r2SCAN meta-GGA run on S-doped Σ9 (114)[1-10] symmetric tilt grain boundary of fcc Cu, substituting for Cu in the grain-boundary plane, one solute per 1.08 nm² of GB area (remark: this method missed its lab check) finished: ΔE_seg (bulk Cu substitutional reference, negative = exothermic segregation) = -0.29 eV